First-principles data

Formula	Symmetry	System	Theory	Remark	Result
AlGaS3	Cmc2_1, no. 36	two-dimensional crystal, 1L nanosheet	PBEsol+D3	-	ionization energy 6.66 eV
ordered CdSe0.625Te0.375	P3m1, no. 156	Br atom occupying a Te lattice site (Br_Te) (site 1 of 3), substitution level 1/9	DFT-HSE06	-	calculated widest gap near the Fermi level 0.696 eV; calculated gap between filled and empty levels 0.000 eV
WLiNa2O3F3	R3, no. 146	-	PET-MAD-S 1.6 (machine-learned potential)	-	elastic constant C44 28.87 GPa; highest zone-centre vibration of the computed cell 930.1 cm⁻¹; Poisson's ratio (Hill average) 0.279; longitudinal speed of sound in a polycrystal 4.445 km/s; transverse speed of sound in a polycrystal 2.462 km/s; elastic Debye temperature 353.9 K
Co2Ni3	R-3m	(10-11) surface, 8.4 Å film	DFT-PBEsol	-	work function 4.76 eV
SnPb4SSe4	I4/m, no. 87	-	PET-OMat-S (machine-learned potential)	-	elastic constant C44 13.38 GPa; Poisson's ratio (Hill average) 0.286; longitudinal speed of sound in a polycrystal 3.229 km/s; transverse speed of sound in a polycrystal 1.768 km/s; elastic Debye temperature 190.9 K
TiTe5	Cmcm, no. 63	two-dimensional crystal, 1L nanosheet	rVV10	-	density of states within about 0.2 eV of the Fermi level 0.132 states/eV per atom
Al2CuNi3(100)	Cmmm, no. 65	slab thickness = 5.2 Å	DFT (LDA)	-	work function 4.54 eV
CsMg3CdAs3	Pmm2	neutral Mg vacancy (site 1 of 3), 32-atom cell, from the pure elements	PET-MAD-S 1.6 (machine-learned potential)	-	defect formation energy 3.05 eV
SiP	-	two-dimensional crystal	vdW-DF3-opt1	-	ionization energy 6.17 eV
In2GaTeSe2	-	neutral In vacancy (site 1 of 4) in a sheet, 36-atom cell, from the pure elements	r2SCAN+rVV10	doubtful: it includes the strain energy of another functional's geometry	defect formation energy 3.61 eV
A15 PdV3	Pm-3n, no. 223	Hf atom occupying a Pd lattice site (Hf_Pd), substitution level 1/8	HISS	-	density of states within about 0.4 eV of the Fermi level 0.541 states/eV per atom
A15 AlNb3	-	Ir atom occupying an Al lattice site (Ir_Al), substitution level 1/8	OFR2	doubtful: it includes the strain energy of another functional's geometry	substitution energy -1.34 eV
alpha-As2Te3	-	Al atom occupying an As lattice site (Al_As) (3-fold site), substitution level 1/12	rVV10	-	substitution energy -0.61 eV
AlIn5P6	Pmm2, no. 25	-	SCAN+rVV10	-	calculated widest gap near the Fermi level 1.259 eV; calculated gap between filled and empty levels 1.259 eV
CaPdAs2	Cmcm	(001) surface, 9.3 Å film	optB88-vdW	-	density of states within about 0.2 eV of the Fermi level 0.549 states/eV per atom
TaV2Co5	I4/mmm	(100) surface, 5.4 Å film	DFT-PBEsol	-	density of states within about 0.2 eV of the Fermi level 1.375 states/eV per atom; spin polarisation near the Fermi level -21.89 %; largest spin moment on one atom 1.216 μB
Al5RhRu4	P4/mmm, no. 123	Co atom occupying a Ru lattice site (Co_Ru) (site 1 of 2), substitution level 1/16	MACE-MPA-0 (machine-learned potential)	-	substitution energy 0.15 eV
OsTaSb(110)	F-43m, no. 216	slab thickness = 13.1 Å	PET-MAD-S 1.6+D3(BJ) (machine-learned potential)	-	surface energy 2.49 J/m2
AlCu5	-	thin (10-10)-oriented layer, ~8 Å thick ({11-20} of the parent hexagonal lattice), outermost Cu replaced by Co	SOGGA	-	net moment 0.49 μB/atom
Pd5Ag2Au	Cmmm	-	DFT-r2SCAN	-	density of states within about 0.4 eV of the Fermi level 0.831 states/eV per atom; shear modulus (Hill average) 41.83 GPa; Young's modulus (Hill average) 115.3 GPa; energy of mixing from Pd5Ag3 and Pd5Au3 in the Cmmm structure -3.130 meV/atom; Poisson's ratio (Hill average) 0.378; longitudinal speed of sound in a polycrystal 4.139 km/s
Al8Cu3Ni3Ir2	P4mm, no. 99	neutral Cu vacancy (V_Cu) (next to 8 Al, 5 Cu and 1 Ni), 32-atom cell, μ_i = μ_i(pure element)	SCAN+rVV10	doubtful: it includes the strain energy of another functional's geometry	defect formation energy 1.06 eV
GaCuHf4(101)	P4/mcc, no. 124	slab thickness = 6.1 Å	DFT-HSE06	-	work function 3.69 eV
Li2CsH6N3	Cmcm, no. 63	Ge atom occupying a N lattice site (Ge_N) (5-fold site), substitution level 1/12	HSE03	-	calculated widest gap near the Fermi level 1.680 eV; calculated gap between filled and empty levels 1.680 eV; net spin moment of the cell 1 μB; largest spin moment on one atom 0.339 μB
Cu5Au(100)	Cmmm, no. 65	slab thickness = 11.0 Å	DFT-r2SCAN	-	mean distance to the nearest neighbour 2.520 Å; distance between the film's outermost nuclei 9.366 Å; shortest distance between two atoms 2.459 Å
GaInSSe	R3m, no. 160	neutral In on the Se site (In_Se) (next to 3 In), 32-atom cell, μ_i = μ_i(pure element)	r2SCAN+D3(BJ)	doubtful	defect formation energy 2.96 eV
SnZnAsSb	Cc, no. 9	Pb atom occupying a Sn lattice site (Pb_Sn), substitution level 1/8	vdW-DF-cx	-	calculated gap between filled and empty levels 0.147 eV
Al3V2(100)	P4/m, no. 83	slab thickness = 9.0 Å	DFT (LDA)	-	density of states within about 0.2 eV of the Fermi level 0.794 states/eV per atom
Co4HfAs2(100)	P4_2/mnm, no. 136	slab thickness = 10.4 Å	DFT-PBEsol	-	mean distance to the nearest neighbour 2.389 Å; distance between the film's outermost nuclei 10.07 Å; shortest distance between two atoms 2.301 Å
K2NiF4-type Ca2SiO4	I4/mmm, no. 139	-	r2SCANh	-	calculated widest gap near the Fermi level 5.867 eV; calculated gap between filled and empty levels 5.867 eV
Sr2TiO3F2	P4/nmm	(100) surface, 5.6 Å film	DFT-r2SCAN	-	ionization energy 5.65 eV
Sn4CuAg3La2	P-4m2, no. 115	neutral Sn vacancy (V_Sn) (site 3 of 3), supercell of 30 atoms	DFT-PBEsol	-	mean outward shift of the defect site's first shell of neighbours -0.570 Å; largest shift of a host atom 0.998 Å
MoW3Te8	Pm	-	rVV10	-	density of states within about 0.4 eV of the Fermi level 0.305 states/eV per atom; energy of mixing from MoTe2 and WTe2 in the P21/m structure 0.022 meV/atom